Computed values

The (100) surface of LaSc2Al2 in P4/mbm (4.3 Å film) was studied in DFT (PBEsol), where its D(E) averaged from about 0.2 eV below to about 0.2 eV above E_F equals 1.720 states/eV per atom.

The (010) surface of CaMnF6 in C2/m (11.4 Å film) was studied in DFT-LDA, where its net spin moment equals 0.38 μ_B/atom.

Within DFT (PBEsol), the (100) surface of Nb₂Fe intermetallic in I4/mmm, no. 139 (t_film = 7.8 Å) is found to have an electron work function of 4.00 eV.

Within r2SCAN+D4, the (11-20) surface of AuCuGa2O4 in P-6m2 (7.5 Å film) is found to have an E_vac − E_CBM of 4.14 eV.

Within SOGGA, Al_Si in lanthanum silver silicide (LaAg₂Si₂) in I4/mmm, no. 139 (1 out of 10) is found to have a D(E) averaged from about 0.4 eV below to about 0.4 eV above E_F of 0.291 states/eV per atom.

indium gallium scandium nitride (InGa₄ScN₆) in Pmm2, no. 25 was studied in DFT (PBEsol), where its conduction-band effective mass equals 0.20 m₀.

Ge_In in Hf₃Zr₃In intermetallic in P6₃/m, no. 176 (1 out of 4) was studied in DFT (r2SCAN), where its D(E) averaged from about 0.4 eV below to about 0.4 eV above E_F equals 0.887 states/eV per atom.

CeOBiS₂ in P4/nmm, no. 129 was studied in hybrid DFT (HSE06) (remark: doubtful: it includes the strain energy of another functional's geometry), where its formation energy equals -1.92 eV atom⁻¹.

The (100) surface of strontium calcium antimonide (SrCaSb) in I4/mmm, no. 139 (t_film = 9.7 Å) was studied in DFT (r2SCAN), where its ionization energy equals 2.63 eV.

The (112̄0) surface of MoGeO₂ in R3̄m, no. 166 (t_film = 8.4 Å) was studied in DFT (PBEsol), where its surface energy γ equals 1.20 J/m^2.

The (112̄0) surface of titanium bismuth selenide (TiBiSe₂) in P6̄m2, no. 187 (t_film = 7.0 Å) was studied in BEEF-vdW, where its calculated VBM–CBM gap equals 0.00 eV.

The (112̄0) surface of tantalum niobium tungsten carbide (Ta₂NbWC₄) in R3m, no. 160 (t_film = 4.7 Å) was studied in DFT (r2SCAN), where its ⟨d_NN⟩ equals 2.136 Å, its geometric slab thickness excluding atomic radii equals 3.184 Å and its separation of the closest pair of atoms equals 2.069 Å.

Within DFT (PBEsol), Ta3VMn2Os2 in I4mm is found to have a formation energy of -0.26 eV atom⁻¹.

Within hybrid DFT (HSE06), CrNi3Mo4B4 in Aem2 (remark: doubtful: it includes the strain energy of another functional's geometry) is found to have a formation energy of -0.10 eV atom⁻¹.

A neutral Hf interstitial in MgHfO3 in R-3 (40-atom cell, from the pure elements) was studied in hybrid DFT (HSE06) (remark: doubtful: it includes the strain energy of another functional's geometry), where its formation energy equals 7.17 eV.

Wᵢ[0] in niobium tungsten aluminum carbide (Nb₃WAl₂C₂) in P3m1, no. 156 (simulation box of 32 atoms) was studied in hybrid DFT (HSE06), where its D(E) averaged from about 0.4 eV below to about 0.4 eV above E_F equals 0.332 states/eV per atom.

The (001) surface of Ti2NbPt3 in Imma (5.9 Å film) was studied in DFT (r2SCAN), where its D(E) averaged from about 0.2 eV below to about 0.2 eV above E_F equals 0.812 states/eV per atom, its DOS spin polarization near E_F equals 1.70 % and its maximum local spin moment equals 0.942 μ_B.

Zr4CuAu3AlGa3 in R3m was studied in DFT (r2SCAN), where its arithmetic mean of the Voigt and Reuss shear moduli equals 57.93 GPa, its Young's modulus (Voigt–Reuss–Hill average) equals 150.7 GPa, its ΔH_mix relative to Zr₄Au₄AlGa₃ (P4̄3m) and Zr₄Cu₄AlGa₃ (P4̄3m) equals 9.513 meV atom⁻¹, its Hill-averaged Poisson ratio equals 0.300, its polycrystalline longitudinal sound velocity equals 4.818 km s⁻¹ and its transverse acoustic velocity v_T in polycrystalline form equals 2.574 km s⁻¹.

N substituting for O (next to 2 Al and 1 As) in AlAsO4 in Cmmm (1 in 32) was studied in DFT (PBEsol), where its substitutional energy equals 4.79 eV.

Within r2SCAN+SOC, Mg₂PdAl intermetallic in P6₃/mmc, no. 194 (remark: doubtful: it includes the strain energy of another functional's geometry) is found to have a formation energy of -0.51 eV atom⁻¹.

S_N in zirconium indium nitride (Zr₃InN₂) in P6₃/mmc, no. 194 (1 out of 12) was studied in DFT-LDA, where its D(E) averaged from about 0.4 eV below to about 0.4 eV above E_F equals 0.454 states/eV per atom.

Within N12, cubic CaZrF6 in Fm-3m is found to have a calculated VBM–CBM gap of 7.03 eV.

The (112̄0) surface of Sr₂SbBr in R3̄m, no. 166 (t_film = 11.9 Å) was studied in HSE12, where its ionization energy equals 4.05 eV.

The (101̄0) surface of Cu₃Al intermetallic in P6₃/mmc, no. 194 (t_film = 8.9 Å) was studied in optB86b-vdW (remark: doubtful: it includes the strain energy of another functional's geometry), where its surface energy γ equals 1.56 J/m^2.

The (010) surface of lapieite (CuNiSbS₃) (t_film = 11.1 Å) was studied in DFT (PBEsol), where its surface energy γ equals 0.68 J/m^2.

InSb2S4F in C2/m was studied in rev-vdW-DF2, where its hole effective mass (harmonic mean over directions) equals 1.104 m₀.

The (11-20) surface of CdSnS2 in P63mc (6.0 Å film) was studied in HISS, where its calculated VBM–CBM gap equals 2.73 eV.

Within MACE-MPA-0 (machine-learned potential), RuIr₂Co₉ intermetallic in P6̄m2, no. 187 is found to have a B_0 of 231 GPa.

Within hybrid DFT (HSE06), Sr2LaTaO6 in C2/m is found to have an arithmetic mean of the Voigt and Reuss shear moduli of 51.23 GPa, a Young's modulus (Voigt–Reuss–Hill average) of 136.5 GPa, a Hill-averaged Poisson ratio of 0.332, a polycrystalline longitudinal sound velocity of 5.610 km s⁻¹, a transverse acoustic velocity v_T in polycrystalline form of 2.811 km s⁻¹ and a Θ_D (elastic) of 379.5 K.

Within DFT (PBEsol), LuBi₂O₄At in P4/mmm, no. 123 is found to have a calculated largest energy gap near the Fermi level of 0.645 eV and a calculated occupied-unoccupied gap of 0.645 eV.

Within SOGGA, Ga₆PSb₅ in P3m1, no. 156 is found to have a calculated occupied-unoccupied gap of 0.000 eV.

calcium nickel gallium silicide (Ca₂Ni₃GaSi₄) in P4̄m2, no. 115 was studied in r2SCAN+SOC, where its D(E) averaged from about 0.4 eV below to about 0.4 eV above E_F equals 0.382 states/eV per atom.